Simulation summary

Q: What does r²SCAN give for CdHg3STe3 [R3m]?
A: The theoretical gap between filled and empty levels is 0.000 eV.

Task: estimate the HSE result for a potassium atom occupying a cesium lattice site in Cs2MoCl4Br2 [I4/mmm, No. 139] (1 in 8).
Answer: theoretical gap between filled and empty levels 1.402 eV, net spin moment of the cell 8 μB and largest spin moment on one atom 1.717 μB

Q: What does HSE give for the neutral hydrogen interstitial in LaNiO6At [P312, No. 149] (27-atom cell)?
A: The theoretical gap between filled and empty levels is 0.961 eV and the net spin moment of the cell is 1 μB.

Task: estimate the r²SCAN result for a bismuth atom occupying a selenium lattice site (site 3 of 4) in Cd5HgSe6 [R3, No. 146] (1 in 12).
Answer: theoretical gap between filled and empty levels 0.000 eV

Q: What does HSE03 give for S substituting for Te (site 4 of 4) in In5Ga3Te4Se4 [Pm] (1 in 8)?
A: The theoretical gap between filled and empty levels is 0.846 eV.

Task: estimate the r²SCAN result for a nitrogen atom occupying a carbon lattice site in Ge2Si7C [Imm2, No. 44] (1 in 5).
Answer: theoretical gap between filled and empty levels 0.000 eV

Q: What does r²SCAN give for a germanium atom occupying a phosphorus lattice site (site 2 of 2) in GaAl5N4P2 [Cm, No. 8] (1 in 8)?
A: The theoretical gap between filled and empty levels is 0.000 eV.

Task: estimate the GGA-PBEsol result for an aluminum atom occupying a boron lattice site (site 1 of 6) in B8N3P4As [Pmm2, No. 25] (1 in 32).
Answer: theoretical gap between filled and empty levels 0.000 eV

Task: estimate the HSE result for a neutral chlorine interstitial in RbCrCl3 [P-1, No. 2] (30-atom cell) (remark: not the ground state).
Answer: theoretical gap between filled and empty levels 1.984 eV, net spin moment of the cell 23 μB and largest spin moment on one atom 3.598 μB

Task: estimate the HSE result for an arsenic atom occupying a tellurium lattice site (next to 3 Cd and 1 Mg) in Mg3Cd3S4Te2 [P3m1, No. 156] (1 in 8).
Answer: theoretical gap between filled and empty levels 0.000 eV

Q: What does LDA+SOC give for Ag substituting for Hg in Cu2HgO4 [I41/a] (1 in 4)?
A: The theoretical gap between filled and empty levels is 0.000 eV.

Task: estimate the HSE result for Cd substituting for In (site 1 of 2) in ThIn2PbTe4 [P2/m] (1 in 8).
Answer: theoretical gap between filled and empty levels 0.000 eV